Formula & Symmetry & Theory & Refractive index extrapolated to infinite wavelength & ε$_∞$ & n(589 nm) & Birefringence in the long-wavelength limit & Optical anisotropy Δn (589 nm) & Abbe value \\
\hline
C$_{16}$H$_{24}$MgN$_2$O$_8$ & P$\bar{1}$, triclinic & r²SCAN+rVV10 shifted to the HSE06 gap & 1.65 & 2.73 & 1.68 & 0.261 & 0.286 & 31 \\
olivine-type NaHoGeO$_4$ & - & r²SCAN shifted to the HSE06 gap & 1.72 & 2.96 & 1.74 & 0.028 & 0.028 & 51 \\